| Crystal | Symmetry | Case | Theory | Remark | Result |
|---|---|---|---|---|---|
| Ta₂TiSi₃C₆ | #156 | under biaxial strain of +1% in the (11-20) plane | HSEsol | doubtful: the average over energy may be far from the value at the Fermi level itself, and can even change the other way | N(E) within ~0.4 eV of EF 0.251 states/eV per atom |
| ordered NaIn₀.₅Al₀.₅Se₂ | #82 | - | WC | - | C33 20.08 GPa; C44 14.12 GPa; Poisson's ratio (Voigt–Reuss–Hill average) 0.347; longitudinal wave velocity of the polycrystalline aggregate 3.100 km/s; transverse sound velocity vt of the polycrystalline aggregate 1.501 km/s; Debye temperature ΘD from the average sound velocity 165.4 K |
| Ce₂GeCl₂ | #164 | at 2 GPa | PBEsol+SOC | - | magnetic moment per atom 0.3 μB/atom |
| SrCaWO₅ | #1 | - | DFT-r2SCAN | - | unit-cell edge length a 4.411 Å; b-axis length 5.747 Å; c lattice constant 6.144 Å; D_calc 5.013 g/cm3; mean nearest-neighbour (NN) spacing 1.986 Å |
| Na3NbSe2Te2 | Fmm2 | - | DFT-PBEsol | - | volume 28 A^3/atom |
| KNiO6I | P312 | - | SCAN | - | median optical excitation energy 4.524 eV |
| BaLaAuTe₃ | #63 | - | DFT-PBEsol | - | directionally averaged hole effective mass (harmonic mean) 0.288 m₀ |
| TcPt₃O₆ | #65 | - | DFT-PBEsol | - | ΔEf -0.6 eV/atom |
| SnC₂O₄ | #15 | under biaxial strain of -1% in the (001) plane | rev-vdW-DF2 | - | volume 13 A^3/atom |
| Al4GaP3As2 | Cm | - | DFT-PBEsol | - | volume 21 A^3/atom |
| TaTiSi | #129 | cell parameters taken from ZrTiSi | HISS | - | N(E) within ~0.2 eV of EF 0.450 states/eV per atom |
| C14H12N2Se4 | P-1 | - | r2SCAN+D3(BJ) | - | volume 11 A^3/atom |
| TlGa₂ | #139 | - | DFT-r2SCAN | - | D_calc 8.344 g/cm3; mean nearest-neighbour (NN) spacing 2.943 Å; unit-cell edge length a 3.436 Å; c lattice constant 11.59 Å; average nearest-neighbor distance at the 14-coordinate Tl site 3.379 Å |
| Ba2CuO3 | Immm | +1.2% uniaxial strain along [010] | DFT-r2SCAN | - | computed band-gap energy 0.0 eV |
| VSeTe | #156 | - | MN15-L | - | N(E) within ~0.2 eV of EF 0.631 states/eV per atom; electron spin polarization in an energy window around EF 80.03 %; largest local magnetic moment (spin contribution) 1.778 μB |
| FeIr₃ | #221 | under biaxial strain of +2.25% in the (111) plane | MACE-MPA-0 (machine-learned potential) | - | strain energy 27.15 meV per atom; direction-averaged in-plane stress σip (positive for tension) 12.93 GPa |
| CuCd₂GaTe₄ | #31 | - | GW (G0W0@r2SCAN) | - | computed minimum direct band gap 1.259 eV; median optical excitation energy 4.722 eV |
| Ba₂CdSeO₆ | #225 | cell parameters taken from Ba₂MgSeO₆ | DFT-HSE06 | - | computed minimum direct band gap 2.300 eV; median optical excitation energy 11.11 eV |
| NaLi₂CrO₄ | #121 | at 10 GPa | DFT-PBEsol | - | N(E) within ~0.2 eV of EF 0.478 states/eV per atom; electron spin polarization in an energy window around EF 100 %; largest local magnetic moment (spin contribution) 0.903 μB |
| C₁₀H₂₄P₂O₄ | #12 | -1% axial strain in the [001] direction | RS-DDH | - | computed band-gap energy 6.8 eV |
| CuPN2 | I-42d | - | DFT-PBEsol | - | directionally averaged hole effective mass (harmonic mean) 1.741 m₀; median optical excitation energy 7.276 eV |
| V₂W₂Mo₃ | #12 | - | PET-MAD-S 1.6 (machine-learned potential) | - | ΔEf -0.1 eV/atom |
| C7H5IO2 | P21 | at 1.5 GPa | DD-r2SCANH | - | computed minimum direct band gap 3.723 eV |
| CaMg2NiSe4 | Fmmm | - | DFT-r2SCAN | doubtful | directionally averaged hole effective mass (harmonic mean) 0.573 m₀ |